Computed values

Mg on Al's site next to Zr on Al's site in alpha-Al2O3 in R-3c (charge +1, spin 1/2, about C1 symmetry, nucleus: Al with 6 O at 1.85 to 1.95 Å, 3.28 Å from the atom with the most spin) was studied in hybrid DFT (HSE06), where its ∫(ρ↑ − ρ↓) dV over the atom's Voronoi cell equals -0.001 electrons, its PAW-sphere s spin population of the atom equals -0.001 electrons and its spin-up minus spin-down p occupation in the atom's PAW sphere equals -0.001 electrons.

Within harmonic transition-state theory on r2SCAN+rVV10//rev-vdW-DF2, Rh(acac)(CO)2* → Rh(CH3C(O)CHC(CH2)O)(CO)2* + H* on Rh(111) with an Al precoverage of 11.4 per nm² (1.57 nm² cell, acac: acetylacetonate) (remark: the same calculation in rev-vdW-DF2 missed its lab check on clean surfaces' barriers; the layer has a lower arrangement that the search missed; the surface itself rearranges; the search may have missed a lower arrangement of the layer; the slab's lower magnetic state isn't used; may be too fast, as any rise to the separated fragments isn't counted; further bonds break past the saddle) is found to have a log10 γ at 300 °C, γ = reaction probability per gas-surface collision of 0.0.

Within G0W0@ωB97X-D3(BJ)//ωB97X-D3(BJ), gaseous Se(NH2)(NEt2) (name: amido(diethylamido)selenium) (remark: not checked against measurements) is found to have an IE of occupied level 16, numbered from the top with degenerate levels merged of 20.3 eV, an IE of occupied level 17, numbered from the top with degenerate levels merged of 21.6 eV, an IE of occupied level 18, numbered from the top with degenerate levels merged of 23.2 eV, an IE of occupied level 19, numbered from the top with degenerate levels merged of 24.5 eV, an IE of occupied level 20, numbered from the top with degenerate levels merged of 27.0 eV and an IE of occupied level 21, numbered from the top with degenerate levels merged of 28.2 eV.

Vacancy-mediated Ta diffusion in ZrC in Fm-3m, no. 225 (substituting for Zr, as a complex with a vacant Zr site) was studied in optB86b-vdW on r2SCAN geometries (remark: not checked against measurements; a lower path may be missing; activation energies built on it missed their lab check), where its activation energy for migration in three dimensions equals 5.50 eV and its peak energy of the highest impurity–vacancy exchange step, measured from the most strongly bound impurity–vacancy pair equals 5.50 eV.